Calculated properties

Q: What does PBE0-D3(BJ) give for the gas-phase reaction Zr(MeCp)2Me(OMe) + NH3 → Zr(MeCp)Me(NH2)(OMe) + MeCpH (remark: not checked against measurements)?
A: The ΔrH(298 K) is 87.1 kJ/mol and the reaction entropy at 298 K and 1 bar is 63 J/(mol K).

Task: estimate the RPBE//PBE0-D3(BJ) result for the gas-phase reaction Al(C2H5)2I → Al(C2H5)I + C2H5 (remark: not checked against measurements).
Answer: heat of reaction, ΔH, at 298 K 264.5 kJ/mol

Q: What does optB88-vdW//PBE0-D3(BJ) give for the gas-phase reaction AlH2(EtCp) → AlH + EtCpH (EtCpH: 1-ethylcyclopentadiene) (remark: not checked against measurements)?
A: The heat of reaction, ΔH, at 298 K is 189.9 kJ/mol.

Task: estimate the ωB97M-V//PBE0-D3(BJ) result for the gas-phase reaction PtMe2(cod) + SiH4 → PtHMe(cod) + SiH3Me (cod: 1,5-cyclooctadiene) (remark: not checked against measurements).
Answer: ΔrH(298 K) -36.3 kJ/mol, ΔG_rxn at 298 K and 1 bar -43 kJ/mol, ΔG_rxn at 500 K and 1 bar -49 kJ/mol and ΔG_rxn at 700 K and 1 bar -54 kJ/mol

Q: What does rev-vdW-DF2//PBE0-D3(BJ) give for the gas-phase reaction Al(EtCp)I2 → Al(cyclo[C(CH2)CHCHCHCH])I2 + CH3 (remark: not checked against measurements)?
A: The heat of reaction, ΔH, at 298 K is 306.4 kJ/mol.

Q: What does PBE0-D3(BJ) give for the gas-phase reaction ZrCp2Cl2 + NH3 → ZrCpCl2(NH2) + CpH (remark: not checked against measurements)?
A: The ΔrH(298 K) is 85.4 kJ/mol and the reaction entropy at 298 K and 1 bar is 42 J/(mol K).

Task: estimate the rev-vdW-DF2//PBE0-D3(BJ) result for the gas-phase reaction SiF3CH3 → CH3F + SiF2 (remark: not checked against measurements).
Answer: heat of reaction, ΔH, at 298 K 371.6 kJ/mol

Task: estimate the ωB97M-V//PBE0-D3(BJ) result for the gas-phase reaction ZnH(CF3) → Zn + CHF3 (remark: not checked against measurements).
Answer: ΔrH(298 K) -40.1 kJ/mol, ΔG_rxn at 298 K and 1 bar -72 kJ/mol, ΔG_rxn at 500 K and 1 bar -93 kJ/mol and ΔG_rxn at 700 K and 1 bar -113 kJ/mol

Task: estimate the rev-vdW-DF2//PBE0-D3(BJ) result for the gas-phase reaction Al(CH2CHCH2)(C2H5)2 → AlH(CH2CHCH2)(C2H5) + C2H4 (remark: the same calculation in ωB97M-V missed its lab check).
Answer: heat of reaction, ΔH, at 298 K 111.0 kJ/mol

Task: estimate the CCSD(T)//PBE0-D3(BJ) result for the gas-phase reaction SiHBr3 → SiBr2 + HBr (remark: not checked against measurements).
Answer: heat of reaction, ΔH, at 298 K 216.7 kJ/mol

Task: estimate the PBE0-D3(BJ) result for the gas-phase reaction CoCp2 → Co + [CH]1[CH][CH][CH]([CH]2[CH][CH][CH][CH]2)[CH]1 (remark: not checked against measurements; a ground state's spin is unsure).
Answer: heat of reaction, ΔH, at 298 K 397.5 kJ/mol and reaction entropy at 298 K and 1 bar 154 J/(mol K)

Task: estimate the CCSD(T)//ωB97X-D3(BJ) result for the gas-phase formation of MoO2ClI and SiH2ClI from MoO2Cl2 and SiH2I2 via ligand exchange (remark: not checked against measurements).
Answer: reaction enthalpy ΔH_r (298 K) -18.1 kJ/mol

Task: estimate the ωB97M-V//ωB97X-D3(BJ) result for the gas-phase reaction Ru(dmpd)2 + Si(OH)4 → Ru(OSi(OH)3)(dmpd) + Hdmpd (second reactant: a molecular model of a silanol, in a model with no Si-H; surface modeled: silica; Hdmpd: 2,4-dimethyl-1,3-pentadiene, dmpd: 2,4-dimethylpentadienyl) (remark: not checked against measurements; the new group bends back onto the metal, which a surface may not allow).
Answer: reaction enthalpy ΔH_r (298 K) 114.1 kJ/mol, reaction Gibbs free energy (T = 100 °C, p = 1 bar) 92.7 kJ/mol, reaction Gibbs free energy (T = 200 °C, p = 1 bar) 88.4 kJ/mol, reaction Gibbs free energy (T = 300 °C, p = 1 bar) 84.5 kJ/mol and reaction Gibbs free energy (T = 400 °C, p = 1 bar) 80.8 kJ/mol

Task: estimate the ωB97M-V//PBE0-D3(BJ) result for the gas-phase reaction SeHPh → Se + C6H6 (remark: not checked against measurements).
Answer: ΔrH(298 K) 147.2 kJ/mol, ΔG_rxn at 298 K and 1 bar 118 kJ/mol, ΔG_rxn at 500 K and 1 bar 98 kJ/mol and ΔG_rxn at 700 K and 1 bar 78 kJ/mol

Task: estimate the ωB97M(2)//PBE0-D3(BJ) result for the gas-phase reaction Pt(MeCp)(CH3)3 → Pt(CH3)2 + cyclo[C(CH3)CH(CH3)CHCHCH] (remark: not checked against measurements).
Answer: heat of reaction, ΔH, at 298 K 174.8 kJ/mol

Task: estimate the r²SCAN-D4//ωB97X-D3(BJ) result for the gas-phase silylation MoCl5 + SiH2Cl2 → Mo(SiHCl2)Cl4 + HCl (remark: not checked against measurements).
Answer: reaction enthalpy ΔH_r (298 K) 49.7 kJ/mol

Task: estimate the PBE0-D3(BJ) result for the gas-phase reaction Ge(NEt2)4 + H2S → Ge(NEt2)3(SH) + HNEt2 (remark: not checked against measurements).
Answer: ΔrH(298 K) -49.5 kJ/mol and reaction entropy at 298 K and 1 bar 46 J/(mol K)

Task: estimate the ωB97M-V//ωB97X-D3(BJ) result for the gas-phase silylation reaction Ni(CH2CHCH2)2 + Si2H6 → Ni(CH2CHCH2)(SiH3) + SiH3CH2CHCH2 (remark: not checked against measurements).
Answer: reaction enthalpy ΔH_r (298 K) 90.9 kJ/mol, reaction Gibbs free energy (T = 100 °C, p = 1 bar) 70.6 kJ/mol, reaction Gibbs free energy (T = 200 °C, p = 1 bar) 65.7 kJ/mol, reaction Gibbs free energy (T = 300 °C, p = 1 bar) 61.0 kJ/mol and reaction Gibbs free energy (T = 400 °C, p = 1 bar) 56.4 kJ/mol

Task: estimate the r²SCAN-D4//PBE0-D3(BJ) result for the gas-phase reaction Al(CH2CHCH2)(N(CH3)2)2 → Al(N(CH3)2) + CH3N(CH3)CH2CHCH2 (remark: not checked against measurements).
Answer: heat of reaction, ΔH, at 298 K 230.8 kJ/mol

Task: estimate the CCSD(T)//PBE0-D3(BJ) result for the gas-phase reaction RhCl(cod) + NH3 → Rh(NH2)(cod) + HCl (cod: 1,5-cyclooctadiene) (remark: not checked against measurements).
Answer: ΔrH(298 K) 124.5 kJ/mol

Q: What does ωB97M-V//PBE0-D3(BJ) give for the gas-phase reaction Al(N(CH3)2)2(hfac) → Al(N(CH3)2)2 + hfac (hfac: hexafluoroacetylacetonate) (remark: not checked against measurements)?
A: The heat of reaction, ΔH, at 298 K is 578.8 kJ/mol.

Task: estimate the ωB97M-V//PBE0-D3(BJ) result for the gas-phase reaction WOBr4 → WOBr3 + Br (remark: not checked against measurements).
Answer: heat of reaction, ΔH, at 298 K 178.0 kJ/mol

Task: estimate the CCSD(T)//PBE0-D3(BJ) result for the gas-phase reaction Al(N(CH3)2)3 → Al(N(CH3)2) + CH3N(CH3)N(CH3)CH3 (remark: not checked against measurements).
Answer: heat of reaction, ΔH, at 298 K 355.4 kJ/mol

Task: estimate the rev-vdW-DF2//PBE0-D3(BJ) result for the gas-phase reaction SiHCl3 → SiHCl2 + Cl (remark: not checked against measurements).
Answer: heat of reaction, ΔH, at 298 K 443.1 kJ/mol

Q: What does ωB97M-V//ωB97X-D3(BJ) give for the abstraction MoF6(g) + CH3(g) → MoF5(g) + CH3F(g) (remark: this method missed its lab check on transition metals' reaction enthalpies)?
A: The reaction enthalpy ΔH_r (298 K) is -120.0 kJ/mol, the reaction Gibbs free energy (T = 100 °C, p = 1 bar) is -134.8 kJ/mol, the reaction Gibbs free energy (T = 200 °C, p = 1 bar) is -138.0 kJ/mol, the reaction Gibbs free energy (T = 300 °C, p = 1 bar) is -140.8 kJ/mol and the reaction Gibbs free energy (T = 400 °C, p = 1 bar) is -143.2 kJ/mol.

Q: What does PBE0-D3(BJ) give for the gas-phase reaction AlH2Br → AlHBr + H (remark: not checked against measurements)?
A: The heat of reaction, ΔH, at 298 K is 327.4 kJ/mol and the reaction entropy at 298 K and 1 bar is 120 J/(mol K).

Task: estimate the r²SCAN+rVV10//PBE0-D3(BJ) result for the gas-phase reaction SiH3CH2CHCH2 → CH3CHCH2 + SiH2 (remark: not checked against measurements).
Answer: heat of reaction, ΔH, at 298 K 244.2 kJ/mol

Q: What does r²SCAN-D4//ωB97X-D3(BJ) give for the gas-phase abstraction Mo(PhEt)2 + H → Mo(cyclo[C(CH2CH2)CHCHCHCHCH])(PhEt) + H2 (PhEt: ethylbenzene) (remark: the same calculation in ωB97M-V missed its lab check on transition metals' reaction enthalpies)?
A: The reaction enthalpy ΔH_r (298 K) is -25.8 kJ/mol.

Q: What does ωB97M(2)//PBE0-D3(BJ) give for the gas-phase reaction Se(NEt2)2 → Se(NHEt)(NEt2) + C2H4 (remark: not checked against measurements)?
A: The ΔrH(298 K) is 80.5 kJ/mol.

Q: What does PBE0-D3(BJ)//ωB97X-D3(BJ) give for the gas-phase formation of MoHBr3 and BH2Br from MoBr4 and BH3 via ligand exchange (remark: not checked against measurements)?
A: The reaction enthalpy ΔH_r (298 K) is 28.3 kJ/mol.

Task: estimate the PBE0-D3(BJ) result for the gas-phase reaction CH3N(CH3)CH2C(CH3)O → CH3C(CH2)O + N(CH3)2 (remark: not checked against measurements).
Answer: heat of reaction, ΔH, at 298 K 285.1 kJ/mol and reaction entropy at 298 K and 1 bar 197 J/(mol K)

Q: What does PBE0-D3(BJ) give for the gas-phase reaction ReO3Me + NH3 → ReO3(NH2) + CH4 (remark: not checked against measurements)?
A: The ΔrH(298 K) is -40.0 kJ/mol and the reaction entropy at 298 K and 1 bar is 5 J/(mol K).